According to DFT (r2SCAN), a free-standing 1.76 nm thick (11-20) film of Ru (space group P63/mmc) (13 atomic layers) (remark: magnetic here, unlike the bulk, perhaps spuriously) has a relaxed interlayer distance between layers 1 and 2 from the top of 1.258 Å, a relaxed interlayer distance between layers 2 and 3 from the top of 1.341 Å and a relaxed interlayer distance between layers 3 and 4 from the top of 1.373 Å.